{"formula": "ordered MgSn0.5Ge0.5P2", "sg": "I-4, No. 82", "xc": "r²SCAN", "√⟨u_c²⟩ of Mg at 298 K [Å]": 0.114, "Mg RMS displacement ⊥ c at 298 K [Å]": 0.106, "√⟨u_c²⟩ of Sn at 298 K [Å]": 0.090, "Sn RMS displacement ⊥ c at 298 K [Å]": 0.093, "√⟨u_c²⟩ of Ge at 298 K [Å]": 0.086, "Ge RMS displacement ⊥ c at 298 K [Å]": 0.089}
{"formula": "Ba4InNbO8", "sg": "Cmmm, No. 65", "xc": "r²SCAN", "rms vibrational amplitude of Ba in the a direction at 298 K [Å]": 0.090, "root-mean-square displacement of barium atoms along b at 298 K [Å]": 0.074, "√⟨u_c²⟩ of Ba at 298 K [Å]": 0.091, "rms vibrational amplitude of In in the a direction at 298 K [Å]": 0.061, "root-mean-square displacement of indium atoms along b at 298 K [Å]": 0.067, "√⟨u_c²⟩ of In at 298 K [Å]": 0.060}
{"formula": "Cs2KRh(CN)6", "sg": "P21/c, No. 14", "xc": "r²SCAN", "rms vibrational amplitude of Rh in the a direction at 298 K [Å]": 0.156, "root-mean-square displacement of rhodium atoms along b at 298 K [Å]": 0.140, "√⟨u_c²⟩ of Rh at 298 K [Å]": 0.155, "rms vibrational amplitude of C in the a direction at 298 K [Å]": 0.182, "root-mean-square displacement of carbon atoms along b at 298 K [Å]": 0.168, "√⟨u_c²⟩ of C at 298 K [Å]": 0.185}
{"formula": "KAg2IrCl6", "sg": "R-3, No. 148", "xc": "r2SCAN+rVV10", "√⟨u_c²⟩ of K at 298 K [Å]": 0.148, "K RMS displacement ⊥ c at 298 K [Å]": 0.204, "√⟨u_c²⟩ of Ag at 298 K [Å]": 0.271, "Ag RMS displacement ⊥ c at 298 K [Å]": 0.165, "√⟨u_c²⟩ of Ir at 298 K [Å]": 0.149, "Ir RMS displacement ⊥ c at 298 K [Å]": 0.124}
{"formula": "Rb2Cu(H2P2O7)2·2H2O", "sg": "P-1", "xc": "r²SCAN", "rms vibrational amplitude of H in the a direction at 298 K [Å]": 0.191, "root-mean-square displacement of hydrogen atoms along b at 298 K [Å]": 0.191, "√⟨u_c²⟩ of H at 298 K [Å]": 0.183, "rms vibrational amplitude of P in the a direction at 298 K [Å]": 0.110, "root-mean-square displacement of phosphorus atoms along b at 298 K [Å]": 0.125, "√⟨u_c²⟩ of P at 298 K [Å]": 0.120}
{"formula": "FeTi4(PO4)6", "sg": "P-1, No. 2", "xc": "r2SCAN+U", "rms vibrational amplitude of Fe in the a direction at 298 K [Å]": 0.080, "root-mean-square displacement of iron atoms along b at 298 K [Å]": 0.080, "√⟨u_c²⟩ of Fe at 298 K [Å]": 0.079, "rms vibrational amplitude of Ti in the a direction at 298 K [Å]": 0.067, "root-mean-square displacement of titanium atoms along b at 298 K [Å]": 0.067, "√⟨u_c²⟩ of Ti at 298 K [Å]": 0.067}
{"formula": "SrBOF3", "sg": "P21/c, No. 14", "xc": "r²SCAN", "rms vibrational amplitude of O in the a direction at 298 K [Å]": 0.126, "root-mean-square displacement of oxygen atoms along b at 298 K [Å]": 0.093, "√⟨u_c²⟩ of O at 298 K [Å]": 0.075, "rms vibrational amplitude of F in the a direction at 298 K [Å]": 0.113, "root-mean-square displacement of fluorine atoms along b at 298 K [Å]": 0.113, "√⟨u_c²⟩ of F at 298 K [Å]": 0.110}
{"formula": "Ca2Al3O5(OH)3", "sg": "Cmce, No. 64", "xc": "r²SCAN", "rms vibrational amplitude of O in the a direction at 298 K [Å]": 0.090, "root-mean-square displacement of oxygen atoms along b at 298 K [Å]": 0.092, "√⟨u_c²⟩ of O at 298 K [Å]": 0.093, "rms vibrational amplitude of H in the a direction at 298 K [Å]": 0.175, "root-mean-square displacement of hydrogen atoms along b at 298 K [Å]": 0.191, "√⟨u_c²⟩ of H at 298 K [Å]": 0.145}
{"formula": "weberite-type Ag2NiCrF7", "sg": "Imma, No. 74", "xc": "r2SCAN+U", "rms vibrational amplitude of Ag in the a direction at 298 K [Å]": 0.122, "root-mean-square displacement of silver atoms along b at 298 K [Å]": 0.140, "√⟨u_c²⟩ of Ag at 298 K [Å]": 0.156, "rms vibrational amplitude of Ni in the a direction at 298 K [Å]": 0.083, "root-mean-square displacement of nickel atoms along b at 298 K [Å]": 0.089, "√⟨u_c²⟩ of Ni at 298 K [Å]": 0.095}
{"formula": "K2CuF4", "sg": "Cmce", "xc": "r²SCAN", "rms vibrational amplitude of F in the a direction at 298 K [Å]": 0.131, "root-mean-square displacement of fluorine atoms along b at 298 K [Å]": 0.145, "√⟨u_c²⟩ of F at 298 K [Å]": 0.145}
{"formula": "La2Mo2O7", "sg": "I41/a, No. 88", "xc": "r2SCAN+U", "√⟨u_c²⟩ of La at 298 K [Å]": 0.079, "La RMS displacement ⊥ c at 298 K [Å]": 0.080, "√⟨u_c²⟩ of Mo at 298 K [Å]": 0.056, "Mo RMS displacement ⊥ c at 298 K [Å]": 0.057, "√⟨u_c²⟩ of O at 298 K [Å]": 0.079, "O RMS displacement ⊥ c at 298 K [Å]": 0.078}
{"formula": "LiMoO2", "sg": "R-3m, No. 166", "xc": "r2SCAN+U", "√⟨u_c²⟩ of Li at 298 K [Å]": 0.112, "Li RMS displacement ⊥ c at 298 K [Å]": 0.163, "√⟨u_c²⟩ of Mo at 298 K [Å]": 0.067, "Mo RMS displacement ⊥ c at 298 K [Å]": 0.071, "√⟨u_c²⟩ of O at 298 K [Å]": 0.080, "O RMS displacement ⊥ c at 298 K [Å]": 0.085}
{"formula": "trirutile Bi2MgO6", "xc": "r²SCAN", "√⟨u_c²⟩ of Bi at 298 K [Å]": 0.054, "Bi RMS displacement ⊥ c at 298 K [Å]": 0.063, "√⟨u_c²⟩ of Mg at 298 K [Å]": 0.066, "Mg RMS displacement ⊥ c at 298 K [Å]": 0.079, "√⟨u_c²⟩ of O at 298 K [Å]": 0.071, "O RMS displacement ⊥ c at 298 K [Å]": 0.094}
{"formula": "Cu3VTeS3", "sg": "R3m, No. 160", "xc": "r²SCAN", "√⟨u_c²⟩ of S at 298 K [Å]": 0.097, "S RMS displacement ⊥ c at 298 K [Å]": 0.094}
{"formula": "SrCu(SO4)2", "sg": "P-1", "xc": "r²SCAN", "rms vibrational amplitude of S in the a direction at 298 K [Å]": 0.077, "root-mean-square displacement of sulfur atoms along b at 298 K [Å]": 0.082, "√⟨u_c²⟩ of S at 298 K [Å]": 0.090, "rms vibrational amplitude of O in the a direction at 298 K [Å]": 0.101, "root-mean-square displacement of oxygen atoms along b at 298 K [Å]": 0.106, "√⟨u_c²⟩ of O at 298 K [Å]": 0.116}
{"formula": "La3CoGaS7", "sg": "P63", "xc": "r²SCAN", "√⟨u_c²⟩ of S at 298 K [Å]": 0.100, "S RMS displacement ⊥ c at 298 K [Å]": 0.096}
{"formula": "ordered CaZr0.5Ti0.5SiO5", "sg": "P-1, No. 2", "xc": "r²SCAN", "rms vibrational amplitude of O in the a direction at 298 K [Å]": 0.080, "root-mean-square displacement of oxygen atoms along b at 298 K [Å]": 0.078, "√⟨u_c²⟩ of O at 298 K [Å]": 0.087}
{"formula": "Mg2ZnF6", "sg": "Pnnm, No. 58", "xc": "r²SCAN", "rms vibrational amplitude of Mg in the a direction at 298 K [Å]": 0.093, "root-mean-square displacement of magnesium atoms along b at 298 K [Å]": 0.077, "√⟨u_c²⟩ of Mg at 298 K [Å]": 0.081, "rms vibrational amplitude of Zn in the a direction at 298 K [Å]": 0.112, "root-mean-square displacement of zinc atoms along b at 298 K [Å]": 0.073, "√⟨u_c²⟩ of Zn at 298 K [Å]": 0.083}
{"formula": "Zn2CrN3", "sg": "Cmc21, No. 36", "xc": "r²SCAN", "rms vibrational amplitude of N in the a direction at 298 K [Å]": 0.074, "root-mean-square displacement of nitrogen atoms along b at 298 K [Å]": 0.074, "√⟨u_c²⟩ of N at 298 K [Å]": 0.076}
{"formula": "C7H7CoNO6", "sg": "C2/c, No. 15", "xc": "r2SCAN+rVV10", "rms vibrational amplitude of O in the a direction at 298 K [Å]": 0.127, "root-mean-square displacement of oxygen atoms along b at 298 K [Å]": 0.123, "√⟨u_c²⟩ of O at 298 K [Å]": 0.177}
{"formula": "La2NTeF", "sg": "I-4m2", "xc": "r²SCAN", "√⟨u_c²⟩ of F at 298 K [Å]": 0.112, "F RMS displacement ⊥ c at 298 K [Å]": 0.084}
{"formula": "LiSbO3", "sg": "Pnna, No. 52", "xc": "r²SCAN", "rms vibrational amplitude of O in the a direction at 298 K [Å]": 0.072, "root-mean-square displacement of oxygen atoms along b at 298 K [Å]": 0.083, "√⟨u_c²⟩ of O at 298 K [Å]": 0.080}
{"formula": "AgSe2", "sg": "Pnnm", "xc": "r²SCAN", "rms vibrational amplitude of Ag in the a direction at 298 K [Å]": 0.133, "root-mean-square displacement of silver atoms along b at 298 K [Å]": 0.131, "√⟨u_c²⟩ of Ag at 298 K [Å]": 0.137, "rms vibrational amplitude of Se in the a direction at 298 K [Å]": 0.117, "root-mean-square displacement of selenium atoms along b at 298 K [Å]": 0.118, "√⟨u_c²⟩ of Se at 298 K [Å]": 0.146}
{"formula": "Al4Cr2O9", "sg": "P-3c1, No. 165", "xc": "r2SCAN+U", "√⟨u_c²⟩ of Al at 298 K [Å]": 0.055, "Al RMS displacement ⊥ c at 298 K [Å]": 0.054, "√⟨u_c²⟩ of Cr at 298 K [Å]": 0.050, "Cr RMS displacement ⊥ c at 298 K [Å]": 0.048, "√⟨u_c²⟩ of O at 298 K [Å]": 0.060, "O RMS displacement ⊥ c at 298 K [Å]": 0.057}